Li and Si co-doped wurtzite GaN (12.5% and 25% of cation sites, respectively), stress-free, one quasi-random Ga30Si12Li6N48 cell, uniform polarization reversal through the layered hexagonal structure / r2SCAN+rVV10 / mean anion travel with respect to the cation sublattice: 1.250 Å / effective charge per anion over the polarisation reversal path: -2.98 e
Ru [Fm-3m], in hydrostatic tension / DFT (PBEsol) (remark: past the first instability in r2SCAN) / hydrostatic tensile stress at a mean linear strain of 4%: 30.1 GPa / hydrostatic tensile stress at a mean linear strain of 6%: 38.9 GPa / hydrostatic tensile stress at a mean linear strain of 8%: 44.7 GPa / hydrostatic tensile stress at a mean linear strain of 10%: 48.2 GPa / hydrostatic tensile stress at a mean linear strain of 12%: 49.9 GPa / hydrostatic tensile stress at a mean linear strain of 14%: 50.3 GPa